Compound  System  Functional  Remark  Mean bond distance of the stretching bonds [Å]  k_∥ (Cartesian, interatomic, along the bond) [eV/Å²]  Proportion of the band due to the named motion [%]
α-cristobalite SiO2(101) surface with 4.9 single silanol groups per nm²  band of the Si-O stretch of OH bonded to Si (one mode per cell) at the reacting site after the step Hf-O-H* + Ti(OMe)4 → Hf-O-Ti(OMe)3* + MeOH (earlier: HfCl4 binds at O-H and loses Cl as HCl, then H2O replaces the grafted group's Cl with OH, releasing HCl (three times)), simulation cell of 1.6 nm²  r²SCAN+rVV10  the product may have lower forms  1.615  27.5  76